Simulation summary

| formula | case | method | remark | ¹⁷O quadrupolar coupling constant C_Q [MHz] |
|---|---|---|---|---|
| amorphous oxide of Ga and Zn in the atomic ratio 5:1 | O atom (bonded to 3 Ga; 3.12 Å from the defect) at an O vacancy (charge 0; the missing O was bonded to 3 Ga and 1 Zn; nearest metals Ga at 1.4 Å, Ga at 1.8 Å, Zn at 2.6 Å, Ga at 2.8 Å and Ga at 3.5 Å) | LAK on r²SCAN geometries | such values missed their lab check; a learned potential made the glass; includes a lasting rearrangement of the glass | 4.63 |